Calculations on Al2ZnAg2 [C2/c, #15] with r2SCAN yield a ⟨q_Bader⟩(Ag) of -0.70 e, a ⟨q_Bader⟩(Zn) of -0.11 e and a ⟨q_Bader⟩(Al) of 0.76 e.
With r2SCAN+rVV10, we obtain for ZrRb2IBr5 [I4mm, #107] a ⟨q_Bader⟩(Rb) of 0.87 e, a ⟨q_Bader⟩(Zr) of 2.24 e, a ⟨q_Bader⟩(I) of -0.63 e and a ⟨q_Bader⟩(Br) of -0.67 e.
Calculations on SnMgF4 [C2/c, #15] with r2SCAN yield a ⟨q_Bader⟩(Mg) of 1.80 e, a ⟨q_Bader⟩(Sn) of 1.68 e and a ⟨q_Bader⟩(F) of -0.87 e.
Calculations on TaSe2 [Pm, #6] with r2SCAN+rVV10 yield a ⟨q_Bader⟩(Ta) of 1.64 e and a ⟨q_Bader⟩(Se) of -0.82 e.
With r2SCAN+rVV10, we obtain for C28H22CuF12N8OP2 [C2, #5] a ⟨q_Bader⟩(F) of -0.83 e.
With r2SCAN, we obtain for Sn6Mn4Ca [I-42m, #121] a ⟨q_Bader⟩(Ca) of 1.40 e, a ⟨q_Bader⟩(Mn) of 0.19 e and a ⟨q_Bader⟩(Sn) of -0.36 e.
Calculations on HgAg2GeTe4 [I-4, #82] with r2SCAN+rVV10 yield a ⟨q_Bader⟩(Ag) of 0.14 e, a ⟨q_Bader⟩(Hg) of 0.15 e, a ⟨q_Bader⟩(Ge) of 0.47 e and a ⟨q_Bader⟩(Te) of -0.23 e.
Calculations on Mo2N [P63/mmc, #194] with r2SCAN yield a ⟨q_Bader⟩(Mo) of 0.70 e and a ⟨q_Bader⟩(N) of -1.41 e.
Calculations on Pd12Fe3W [P4/mmm, #123] with r2SCAN yield a ⟨q_Bader⟩(W) of 1.17 e, a ⟨q_Bader⟩(Fe) of 0.84 e and a ⟨q_Bader⟩(Pd) of -0.31 e.
Calculations on RuFeMnSi [F-43m, #216] with r2SCAN yield a ⟨q_Bader⟩(Mn) of 0.68 e, a ⟨q_Bader⟩(Fe) of -0.02 e, a ⟨q_Bader⟩(Ru) of -0.90 e and a ⟨q_Bader⟩(Si) of 0.25 e.
Calculations on SrNiIrSn2 [I-4m2] with r2SCAN yield a ⟨q_Bader⟩(Sr) of 1.41 e, a ⟨q_Bader⟩(Ni) of -0.23 e, a ⟨q_Bader⟩(Ir) of -1.18 e and a ⟨q_Bader⟩(Sn) of 0.00 e.
Calculations on InTlS2 [R-3m, #166] with r2SCAN yield a ⟨q_Bader⟩(Tl) of 0.61 e, a ⟨q_Bader⟩(In) of 1.43 e and a ⟨q_Bader⟩(S) of -1.02 e.
Calculations on NpCs2Br4F2 [C2/m, #12] with r2SCAN+U yield a ⟨q_Bader⟩(Cs) of 0.88 e, a ⟨q_Bader⟩(Np) of 2.43 e, a ⟨q_Bader⟩(Br) of -0.69 e and a ⟨q_Bader⟩(F) of -0.72 e.
Calculations on PtSi [P4/nmm, #129] with r2SCAN yield a ⟨q_Bader⟩(Pt) of -1.16 e and a ⟨q_Bader⟩(Si) of 1.16 e.
Calculations on AlGa2La2 [C2/m, #12] with r2SCAN yield a ⟨q_Bader⟩(La) of 1.23 e, a ⟨q_Bader⟩(Ga) of -1.45 e and a ⟨q_Bader⟩(Al) of 0.45 e.
Calculations on AuZn12Ga6 [R-3] with r2SCAN yield a ⟨q_Bader⟩(Au) of -0.79 e, a ⟨q_Bader⟩(Zn) of 0.11 e and a ⟨q_Bader⟩(Ga) of -0.09 e.
With r2SCAN+rVV10, we obtain for Cs5AsP4S12 [P42/m, #84] a ⟨q_Bader⟩(Cs) of 0.83 e, a ⟨q_Bader⟩(As) of 0.93 e, a ⟨q_Bader⟩(P) of 1.41 e and a ⟨q_Bader⟩(S) of -0.90 e.
With r2SCAN+U, we obtain for CaMn2O9P2 [Pnma, #62] a ⟨q_Bader⟩(Ca) of 1.68 e, a ⟨q_Bader⟩(Mn) of 1.91 e, a ⟨q_Bader⟩(P) of 3.88 e and a ⟨q_Bader⟩(O) of -1.47 e.
With r2SCAN+U, we obtain for Na2Cr(AsO4)(CO3) [P21/m] a ⟨q_Bader⟩(Na) of 0.90 e, a ⟨q_Bader⟩(Cr) of 1.91 e, a ⟨q_Bader⟩(C) of 2.37 e, a ⟨q_Bader⟩(As) of 2.85 e and a ⟨q_Bader⟩(O) of -1.28 e.
With r2SCAN+U, we obtain for Fe10O11F9 [Pm, #6] a ⟨q_Bader⟩(Fe) of 1.99 e, a ⟨q_Bader⟩(O) of -1.17 e and a ⟨q_Bader⟩(F) of -0.79 e.
Calculations on Y2AgGa [Fm-3m] with r2SCAN yield a ⟨q_Bader⟩(Y) of 1.57 e, a ⟨q_Bader⟩(Ag) of -1.41 e and a ⟨q_Bader⟩(Ga) of -1.73 e.
Calculations on RuSi [P21/c, #14] with r2SCAN yield a ⟨q_Bader⟩(Ru) of -0.70 e and a ⟨q_Bader⟩(Si) of 0.70 e.
Calculations on AuSbAs2 [C2/m, #12] with r2SCAN yield a ⟨q_Bader⟩(Au) of -0.42 e, a ⟨q_Bader⟩(Sb) of 0.49 e and a ⟨q_Bader⟩(As) of -0.04 e.
With r2SCAN, we obtain for WNbCsO6 [Imma, #74] a ⟨q_Bader⟩(Cs) of 0.92 e, a ⟨q_Bader⟩(Nb) of 2.92 e, a ⟨q_Bader⟩(W) of 3.20 e and a ⟨q_Bader⟩(O) of -1.17 e.